First-principles data

| Crystal | Space group | Case | Theory | Remark | B0 [GPa] |
|---|---|---|---|---|---|
| C6H28N6S6Ge2 | P-1, no. 2 | - | PBEsol | - | 16 |
| TlYbS2 | P63/mmc, no. 194 | lattice fixed to that of CsYbS2 | PBEsol | - | 30 |
| Ta4C3P | R-3m, no. 166 | lattice fixed to that of Zr4C3P | PBEsol | - | 144 |
| C10H4Cl2N4Te4 | P21/c, no. 14 | - | PET-OMat-S+D3(BJ) (machine-learned potential) | doubtful: it relaxed to a cell whose proportions differ from the given one's by over 8% | 15 |
| LuSbO4 | I41/amd | - | PET-MAD-S 1.6+D3(BJ) (machine-learned potential) | - | 140 |
| MoAl3 | P63/mmc, no. 194 | - | EAM (force field) | - | 67 |
| Cs2InH5 | P4/mmm, no. 123 | - | LDA | - | 20 |
| MgPt2 | Pnma, no. 62 | - | PET-OMat-S (machine-learned potential) | - | 158 |
| B8AsP3Sb4 | C2, no. 5 | - | PET-OMAD-S (machine-learned potential) | - | 128 |
| Nb3WTi2C6 | C2/m, no. 12 | - | SevenNet-0 (machine-learned potential) | - | 283 |
| FrK2Ag3Sb2 | R-3m, no. 166 | lattice fixed to that of FrRb2Ag3Sb2 | PET-MAD-S 1.6 (machine-learned potential) | - | 15 |
| C7H8N4Te | P21, no. 4 | - | MACE-MPA-0+D3(BJ) (machine-learned potential) | - | 18 |
| BiCsSe2 | R-3m, no. 166 | lattice fixed to that of SmCsSe2 | PET-OMat-S (machine-learned potential) | - | 33 |
| WRu8 | I4/mmm, no. 139 | - | HSE06 | - | 353 |
| HgAt2 | I-42d, no. 122 | - | PBEsol | - | 11 |
| ScPt5Ga2 | I4/mmm, no. 139 | - | PET-OMAD-S (machine-learned potential) | - | 194 |